First-principles data

At the HSE level, Se substituting for S (site 1 of 4) in TiMo2TaS8 (space group P-6m2) (4.17% Se) shows a density of states N(E) averaged over approximately E_F ± 0.4 eV of 0.208 states/eV per atom.
According to GGA-PBEsol, Lu₂Sc₄SiZn₅ (space group C2/m, no. 12) has a mean atomic volume of 18.5 A^3/atom.